Calculated properties

Calculations on the band of the antisymmetric N-H stretch of weakly hydrogen-bonded NH2 bonded to Si (2 modes per cell) at the reacting site before the step N-H* + SiMe3Cl → N-SiMe3* + HCl on β-Si3N4(0001) with 6.0 NH2 and 6.0 NH per nm² (1.5 nm² cell) with rev-vdW-DF2 yield a mean length of the stretching bonds of 1.021 Å.
Calculations on the gas-phase dissociative electron attachment e⁻ + GaF3(NHMe2) → GaF2(NHMe2)⁻ (as loosely held pieces) + F with PBE0-D3(BJ)//ωB97X-D3(BJ) (remark: not checked against measurements) yield a thermochemical threshold energy at 0 K of 3.51 eV.